We ran transition-state theory on rev-vdW-DF2//r2SCAN+rVV10 on MoF6 adsorbed on a full inhibitor layer of (dimethylamino)trimethylsilane (bound by SiMe3(NMe2) + H* → SiC3H9* + C2H7N; 2.7 per nm²), less one molecule per cell, on amorphous Al2O3 with 7.2 OH per nm² (1.11 nm² cell) (remark: not checked against measurements; one patch of a glass that a learned potential made; the slab has a lower form; with estimated vibrations) and found that its E_a(molecular desorption, 400 °C) in the Arrhenius rate law is 0.68 eV, its log10(k_des/s⁻¹) for molecular desorption at 250 °C is 11.3 and its log10(k_des/s⁻¹) for molecular desorption at 400 °C is 12.7.